A15 V3Co by r2SCAN, from the Fermi surface → mean plasma frequency 3.56 eV
CuAsTe (Pnma) by r2SCAN+rVV10 → ratio of the second-greatest to the greatest of the three principal plasma energies 0.90, share of sunlight that a flat surface absorbs 59 %
ZrOSe (P213) by r2SCAN → density 6.19 g/cm³, energy above competing phases 34 meV/atom, cohesive energy 6.31 eV/atom
Li4RhH4 (I4/m), start: r²SCAN by G₀W₀@r2SCAN → quasiparticle weight Z at the Fermi level by G0W0 from r2SCAN 0.65, narrowing of the bands at the Fermi level by G0W0 from r2SCAN -2 %, occupied bandwidth by G0W0 from r2SCAN 1.09 eV
In2SbAs (P-4m2), temperature: 300 by Boltzmann equation in the hybrid HSE06 → mean width of the phonons, as a share of their frequency, at 300 K by the Boltzmann equation in HSE06 1.00 %, share of the lattice thermal conductivity that is tunnelling between modes at 300 K by the Boltzmann equation in HSE06 0.00 %
Sc2MgIr3 (P-3m1) by r2SCAN → net moment 0.00 μB/atom
G-phase Mn6Ni16Si7 by r2SCAN → mean absorption of a small sphere in water from 400 to 700 nm 15.7 μm² per μm³
Li2TeO4 (lithium tellurate) (P4122) by Boltzmann equation in r2SCAN → share of the lattice thermal conductivity that is tunnelling between modes at 300 K by the Boltzmann equation in r2SCAN 11.30 %, ratio of the lattice thermal conductivity in r2SCAN at 300 K in the best direction to that in the worst 1.05, lattice thermal conductivity in r2SCAN at 300 K in the worst direction 3.98 W/(m K), mean width of the phonons, as a share of their frequency, in r2SCAN at 300 K 2.6 %, mean lattice thermal conductivity at 300 K by the Boltzmann equation in r2SCAN 4.11 W/(m K)